Calculated properties

| crystal | space group | case | functional | share of the lattice thermal conductivity that is tunnelling between modes at 300 K by the Boltzmann equation in a learned potential [%] | share of the heat-carrying phonons' scattering that is by four-phonon collisions at 300 K by the Boltzmann equation in a learned potential [%] | free path beyond which half of the heat is carried at 300 K by the Boltzmann equation in a learned potential [nm] | lattice thermal conductivity along a at 300 K by the Boltzmann equation in a learned potential [W/(m K)] | lattice thermal conductivity along b at 300 K by the Boltzmann equation in a learned potential [W/(m K)] | lattice thermal conductivity along c at 300 K by the Boltzmann equation in a learned potential [W/(m K)] |
|---|---|---|---|---|---|---|---|---|---|
| In₅As₃P₂ | C2, monoclinic | temperature: 300 | Boltzmann equation in PET-MAD, on a structure that the potential relaxed and DFT didn't | 0.41 | 19.1 | 812.4 | 30.13 | 25.19 | 31.07 |
| Ca₃SbN | Pm-3m, cubic | temperature: 300 | Boltzmann equation in PET-MAD, on a structure that the potential relaxed and DFT didn't | 5.13 | 11.5 | 10.7 | 6.56 | 6.56 | 6.56 |
| CdPtO2(OH)2 | C2/m | temperature: 300 | Boltzmann equation in PET-MAD, on a structure that the potential relaxed and DFT didn't | 0.72 | 10.6 | 77.7 | 8.15 | 27.81 | 19.74 |